Calculations on the neutral point defect Ca$_{Cs}$ in perovskite cesium calcium fluoride (35-atom cell, chemical potentials of the pure elements) with MACE-MPA-0 (machine-learned potential) yield a defect formation enthalpy ΔH$_f$ of -0.77 eV. Calculations on the point defect P$_{N}$ in C1 N2 Nb1 Ti2 (space group #71) (with 25% phosphorus) with PBEsol yield a density of states N(E) averaged over approximately E$_F$ ± 0.4 eV of 0.327 states/eV per atom. With r2SCAN, we obtain for the neutral point defect V$_{O}$ (site 3 of 6) in Nb1 O8 Zr3 (space group #25) (24-atom supercell) (remark: doubtful) a density of states N(E) averaged over approximately E$_F$ ± 0.4 eV of 0.276 states/eV per atom. With SevenNet-l3i5+D3(BJ) (machine-learned potential), we obtain for Al4 As4 Ga1 P1 (space group #82) a transverse sound velocity v$_t$ of the polycrystalline aggregate of 2.866 km/s and a Debye temperature Θ$_D$ from the average sound velocity of 340.0 K. With PBE, we obtain for a Co1 Ni1 Si2(100) slab (space group #31) (9.5 Å thick layer) a density of states N(E) averaged over approximately E$_F$ ± 0.2 eV of 0.445 states/eV per atom. Calculations on B2 Cd1 H8 (space group #102) with PBEsol yield a heat of formation of -0.01 eV atom⁻¹. With PBEsol, we obtain for a nanosheet of Pt1 S2 Se2 Sn1 a unit-cell parameter a of 3.678 angstrom, a b lattice parameter of 6.356 angstrom and a thickness between the outermost atoms of 2.858 angstrom. Calculations on the (100) surface of HfSi2 (space group Fddd) (5.0 Å film) with PET-MAD-S 1.6 (machine-learned potential) yield a γ$_{surf}$ of 2.01 J/m². With LDA, we obtain for a L10 NiZn(110) slab (7.5 Å thick layer) a work function Φ of 4.29 eV. Calculations on CrHf2CN2 (space group P3m1) with PBEsol yield a unit-cell parameter a of 3.173 angstrom and a unit cell dimension c of 7.349 angstrom. With PBEsol, we obtain for the point defect Ga$_{Si}$ (next to 2 Ge and 2 Si) in Ge1 Si1 (space group #119) (1/15 substitution) a unit-cell parameter a of 3.935 angstrom, a unit cell dimension c of 16.59 angstrom, a mean dopant-site bond length (CN = 4) of 2.414 angstrom and a change in average atomic volume of 0.449 %. With r2SCAN, we obtain for a N2 Sc1 Y1(110) slab (space group #123) (11.8 Å thick layer) a CBM depth below vacuum of 2.88 eV. Calculations on the (11-20) surface of AlBNP (space group P3m1) (6.3 Å film) with PBE yield a γ$_{surf}$ of 1.23 J/m². With PBE, we obtain for alpha-Ti (space group P63/mmc) a density of states N(E) averaged over approximately E$_F$ ± 0.4 eV of 1.189 states/eV per atom. With optB88-vdW, we obtain for a platinum digermanide(010) slab (space group #58) (12.4 Å thick layer) a γ$_{surf}$ of 1.16 J/m². Calculations on a nanosheet of Al1 Ga1 Te2 (space group #156) (1-layer) with HSE06@PBE (remark: doubtful) yield a CBM depth below vacuum of 3.36 eV.